DFT results

r2SCAN+rVV10 predicts that palladium hafnium tantalum selenide (Pd2HfTaSe6) (space group C2/m, #12) has a cell volume per atom of 22.8 Å^3/atom.
r2SCAN predicts that Hf2SiN4 (space group Imma, #74) has a density of 9.06 g/cm3, a formation energy with respect to competing phases of 136 meV atom⁻¹ and a cohesive energy of the solid of 6.76 eV atom⁻¹.
r2SCAN+U predicts that scandium gallium titanium oxide (Sc2GaTiO6) (space group R3, #146) (remark: the magnetic order is undecided) has a total magnetic moment per atom of 0.10 μ_B/atom.
r2SCAN+rVV10 predicts that silver indium arsenide (AgIn4As3) (space group P-3m1, #164) has a density of 6.22 g/cm3, a formation energy with respect to competing phases of 225 meV atom⁻¹, a cohesive energy of the solid of 2.93 eV atom⁻¹ and a density of states at the Fermi level of 0.19 per eV per atom.
HSE06 gives barium germanide (Ba2Ge) (space group Fm-3m, #225) a computed E_g of 0.35 eV.
r2SCAN predicts that Sr2AgCdSnBi (space group P3m1, #156) has a total magnetic moment per atom of 0.00 μ_B/atom.
PBEsol+DMFT at 600 K with a fixed double counting, paramagnetic gives LaCoNi4 intermetallic (space group P6/mmm, #191) (double counting: fixed, kelvin: 600) a DMFT-calculated electronic gap of the paramagnet of 0.0 eV, a DMFT quasiparticle mass enhancement m*/m_b of 2.30, a Sommerfeld constant per formula unit calculated within DMFT of 71.5 mJ/(mol K²), a largest long-lived local moment along one axis in paramagnetic DMFT of 1.00 Bohr magnetons and a largest single-axis instantaneous local moment from dynamical mean-field theory of 1.63 Bohr magnetons.
r2SCAN gives Co3Ni4Cu (space group P4/mmm) (remark: the magnetic order is undecided) a total magnetic moment per atom of 1.02 μ_B/atom.
r2SCAN+DMFT at 600 K with a fixed double counting, paramagnetic predicts that cobalt nickel palladium hydride (Co4Ni7PdH) (space group P4/mmm, #123) (double counting: fixed, bands: r2scan, kelvin: 600) has a DMFT-calculated electronic gap of the paramagnet of 0.0 eV, a largest long-lived local moment along one axis in paramagnetic DMFT of 1.01 Bohr magnetons and a largest single-axis instantaneous local moment from dynamical mean-field theory of 1.66 Bohr magnetons.
r2SCAN gives CuSiO (space group C222) a formation energy per atom of -1.44 eV atom⁻¹.
r2SCAN+rVV10 predicts that Y4As2Se3 (space group Immm) has a density of 5.13 g/cm3, a formation energy with respect to competing phases of 21 meV atom⁻¹ and a cohesive energy of the solid of 5.52 eV atom⁻¹.
r2SCAN predicts that dicopper trioxide (space group R-3c, #167) has a density of 6.21 g/cm3 and a cohesive energy of the solid of 3.82 eV atom⁻¹.